Task: estimate the RPBE at r2SCAN's lattice result for a complex of a fluorine atom occupying a nitrogen lattice site and an indium atom occupying a gallium lattice site in hexagonal GaN (charge state +2, Cs symmetry).
Answer: mean distance from F to 3 Ga neighbours (for the defect's F, 72-site cell, one k-point) 2.188 Å